DFT results

| compound | space group | method | result | observed |
|---|---|---|---|---|
| AgTaS3 | Cmcm | HSE06 | formation enthalpy -0.8 eV/atom | - |
| AuSn2 intermetallic | Pa-3 | r²SCAN | formation enthalpy -0.1 eV/atom | AuSn2 (ε, orthorhombic, Pbca): formation enthalpy = -42.5 kJ/mol |
| α-LiAlO2 | R-3m | an independent-particle absorption spectrum (r²SCAN, shifted to HSE06's gap) | high-frequency dielectric constant ε∞ in the independent-particle approximation 2.80; static birefringence Δn (IPA) 0.020; zero-frequency IPA refractive index n(0) 1.67; optical birefringence at λ = 589 nm (provided ħω is below the direct bandgap) 0.020; refractive index n at 589 nm (below the direct band gap) 1.68; polarization anisotropy of the absorption onset 0.03 eV | LiAlO2 (orthorhombic, Pna21): refractive index = 1.604 (at 589 nm, least principal value) |
| Na2SnCl4 (sodium tin chloride) | Cmmm | at 0 K, the Pockels tensor | largest clamped electro-optic coefficient 0.00 pm/V; best-direction ratio of clamped n³r to the dielectric constant along the field 0.00 pm/V; maximum clamped electro-optic figure of merit n³r 0.00 pm/V | - |
| ThZr(CN2)N2 | P3m1 | r²SCAN | magnetization M 0.0 μB/atom | - |
| Sc2BeC2 (scandium beryllium carbide) | I4/mmm | r²SCAN+rVV10 | theoretical electronic band gap 0.0 eV | - |
| HfTiMo intermetallic | P3m1 | PBEsol with the coupling to phonons | Sommerfeld coefficient 10.53 mJ/(mol K²) | - |
| SrCd4O5 (strontium cadmium oxide) | I4/m | HSE06 | theoretical min. direct gap 2.27 eV | - |